* CsOsF6 (R-3m): LDA+U maximum local spin moment 2.118 Bohr magnetons
* Al3NAs2 (I-4m2, No. 119), at 4 GPa: r²SCAN lattice parameter along the a axis 3.691 angstrom, length of lattice vector c 15.02 angstrom, calculated density 3.972 g/cm³, mean distance to the closest neighbouring atom 2.185 angstrom, shortest N nearest-neighbour distance 2.009 angstrom, largest N–ligand distance in the first coordination shell 2.009 angstrom